{"formula": "orthorhombic AsPSiZn", "sg": "I2_12_12_1", "case": "Co-on-Zn substitution (Co_Zn)", "xc": "r2SCAN with HSE06 band edges", "remark": "further charges may be stable", "luminescence band width at 300 K for capture of a hole by the defect with charge -1 [eV]": 0.24}
{"formula": "tetragonal AsCa4OP", "sg": "I4mm", "case": "As-site vacancy (V_As)", "xc": "r2SCAN with HSE06 band edges", "remark": "further charges may be stable", "photoluminescence linewidth at 300 K for recombination of a conduction-band electron with the defect in charge state +2 [eV]": 0.36}
{"formula": "baddeleyite-type NbON", "sg": "P21/c", "case": "N on O's site", "xc": "r2SCAN with HSE06 band edges", "photoluminescence linewidth at 300 K for recombination of a conduction-band electron with the defect in charge state 0 [eV]": 0.45}
{"formula": "brannerite-type zinc metavanadate", "case": "Zn self-interstitial (Zn_i)", "xc": "r2SCAN with HSE06 band edges", "remark": "further charges may be stable", "luminescence band width at 300 K for capture of a hole by the defect with charge +1 [eV]": 0.48}
{"formula": "Bi2GeO5", "sg": "Cmc21", "case": "Ge on Bi's site", "xc": "r2SCAN with HSE06 band edges", "luminescence band width at 300 K for capture of a hole by the defect with charge -1 [eV]": 0.66}
{"formula": "orthorhombic lithium metagermanate", "sg": "Cmc2_1", "case": "Sb-on-Ge substitution (Sb_Ge)", "xc": "r2SCAN with HSE06 band edges", "remark": "further charges may be stable", "luminescence band width at 300 K for capture of a hole by the defect with charge -1 [eV]": 0.70}
{"formula": "zinc rhodium oxide spinel", "case": "Al-on-Zn substitution (Al_Zn)", "xc": "r2SCAN with HSE06 band edges", "remark": "further charges may be stable", "luminescence band width at 300 K for capture of a hole by the defect with charge 0 [eV]": 0.50}
{"formula": "orthorhombic F5GaMg", "sg": "C222_1", "case": "S-on-F substitution (S_F), 4a (0.66, 0, 0)", "xc": "r2SCAN with HSE06 band edges", "remark": "further charges may be stable", "luminescence band width at 300 K for capture of a hole by the defect with charge -1 [eV]": 0.77}